DFT results

rutile TiO2 with 1 Ti replaced by Gd and 1 interstitial hydrogen in a supercell of 16 formula units, lowest in energy of the configurations sampled, zero-stress P1 structure, undistorted rutile axes a ≤ b, monodomain at 0 K with strain held fixed by r2SCAN+rVV10 with PBEsol's Born charges and ε∞ (remark: this method missed its lab check; the rutile cell can't hold a distortion that may lower it; the cell is polar, so this may be a frozen ferroelectric's response; undoped rutile TiO2 comes out much too soft) -> directionally averaged static relative permittivity εr 173, static κ along the a axis 137, static κ along the b axis 165, static dielectric constant along c 218
monoclinic (P21/c) ZrO2 with Eu on 6.25% of the cation sites and compensating vacancies on 1.56% of the O sites, stress-free, one quasi-random Zr30Eu2O63 cell by DFT-LDA -> average low-frequency dielectric constant at constant strain 19.2, minimum principal static dielectric constant (clamped, constant strain) 16.2, intermediate principal value of the clamped static dielectric tensor 19.8, highest principal component of the static clamped-strain permittivity 21.7
polar orthorhombic (Pca21) ZrO2 with Ca on 6.25% of the cation sites and compensating vacancies on 3.12% of the O sites, (111) film at 0% biaxial strain, one quasi-random Zr30Ca2O62 cell by r2SCAN+rVV10 (remark: not checked against measurements; the polar phase is strongly distorted) -> average low-frequency dielectric constant at constant strain 31.5, low-frequency dielectric constant along the growth direction at constant strain 33.7, direction-averaged optical permittivity 4.93, low-frequency dielectric constant along [100], the long axis, at constant strain 23.1, strain-clamped static dielectric constant εbb 30.1, static dielectric tensor component ε33 at fixed strain, with 3 along the polar axis c 41.5
perovskite SrZrO3 with 1 Zr replaced by C in a supercell of 8 formula units, unstressed, P1 symmetry, axes ordered a ≤ b ≤ c (pseudocubic), single domain, 0 K, fixed strain by DFT-LDA (remark: the same calculation in r2SCAN+rVV10 missed its lab check) -> directionally averaged static relative permittivity εr 26.3, static κ along the a axis 25.5, static κ along the b axis 26.2, static dielectric constant along c 27.2